{"formula": "Ti6ZrGe4(0001) surface", "sg": "R-3m", "case": "7.0 Å thick film", "xc": "vdW-DF2", "density of states within about 0.2 eV of the Fermi energy [states/eV per atom]": 1.445}
{"formula": "alpha-Np(001) surface", "case": "5.9 Å thick film", "xc": "hybrid DFT (HSE06)", "density of states within about 0.2 eV of the Fermi energy [states/eV per atom]": 1.043}
{"formula": "Ru3TaTi2", "sg": "Cmmm", "xc": "GAM", "density of states within about 0.2 eV of the Fermi energy [states/eV per atom]": 0.543}
{"formula": "MnFe", "sg": "R-3m", "case": "(11-20) surface, 6.1 Å film", "xc": "DFT-PBEsol", "remark": "doubtful: the cells may be in different spin or electronic states, so their differences needn't come from the stated change", "density of states within about 0.2 eV of the Fermi energy [states/eV per atom]": 1.256, "spin polarisation in the vicinity of the Fermi level [%]": -6.72, "maximum site-projected spin moment [μB]": 2.827}
{"formula": "MnTaTi", "case": "thin (110)-oriented layer, approximately 11 Å thick, with V on the outermost Mn sites", "xc": "hybrid DFT (HSE06)", "density of states within about 0.2 eV of the Fermi energy [states/eV per atom]": 0.661}
{"formula": "Ru2Cr(001) surface", "sg": "C2/m", "case": "18.1 Å thick film", "xc": "DFT (LDA)", "density of states within about 0.2 eV of the Fermi energy [states/eV per atom]": 1.102, "spin polarisation in the vicinity of the Fermi level [%]": 5.07, "maximum site-projected spin moment [μB]": 1.595}
{"formula": "NbMnRuIr", "sg": "F-43m", "xc": "hybrid DFT (HSE06)", "density of states within about 0.2 eV of the Fermi energy [states/eV per atom]": 0.109, "spin polarisation in the vicinity of the Fermi level [%]": -14.91, "maximum site-projected spin moment [μB]": 4.257}
{"formula": "PdAuIn4", "sg": "P4/mmm", "xc": "DFT (r2SCAN)", "density of states within about 0.2 eV of the Fermi energy [states/eV per atom]": 0.328}
{"formula": "PtLa2Se(10-10) surface", "sg": "R-3m", "case": "12.0 Å thick film", "xc": "DFT (r2SCAN)", "density of states within about 0.2 eV of the Fermi energy [states/eV per atom]": 0.678}
{"formula": "Ba2MgAu", "sg": "P4/mmm", "case": "(110) surface, 8.5 Å film", "xc": "DFT-PBEsol", "density of states within about 0.2 eV of the Fermi energy [states/eV per atom]": 1.113}
{"formula": "TaPd2Cu", "sg": "I4/mmm", "case": "(100) surface, 3.8 Å film", "xc": "hybrid DFT (HSE06)", "density of states within about 0.2 eV of the Fermi energy [states/eV per atom]": 0.955}
{"formula": "Rh6Ca2B(111) surface", "sg": "Fm-3m", "case": "14.0 Å thick film", "xc": "DFT (r2SCAN)", "density of states within about 0.2 eV of the Fermi energy [states/eV per atom]": 0.708}
{"formula": "Ag3Sc2Mg2(0001) surface", "sg": "R-3m", "case": "14.2 Å thick film", "xc": "rMS-RPBEl", "density of states within about 0.2 eV of the Fermi energy [states/eV per atom]": 0.666}
{"formula": "Mn2HfP2(100) surface", "sg": "I4/mmm", "case": "3.8 Å thick film", "xc": "DFT (LDA)", "density of states within about 0.2 eV of the Fermi energy [states/eV per atom]": 0.816, "spin polarisation in the vicinity of the Fermi level [%]": -27.19, "maximum site-projected spin moment [μB]": 1.931}
{"formula": "Y2BaS3", "sg": "P-3m1", "xc": "hybrid DFT (HSE06)", "density of states within about 0.2 eV of the Fermi energy [states/eV per atom]": 0.327}
{"formula": "SnCa4P(101) surface", "sg": "P4/mmm", "case": "8.2 Å thick film", "xc": "HISS+SOC", "density of states within about 0.2 eV of the Fermi energy [states/eV per atom]": 0.308}